tungstenite (WS$_2$) (space group P6$_3$/mmc), Mn replacing W / r2SCAN+rVV10 / Mn local moment for q = -2 (PAW sphere) 2.89 μB
wurtzite AlN (space group P63mc), interstitial Mn / r2SCAN (remark: a lower state may be missing) / Mn local moment for q = -1 (PAW sphere) 1.82 μB
2H-WSe$_2$ (space group P6$_3$/mmc), Mn interstitial / r2SCAN+rVV10 (remark: a lower state may be missing) / Mn local moment for q = 0 (PAW sphere) 3.26 μB / Mn local moment for q = -1 (PAW sphere) 3.01 μB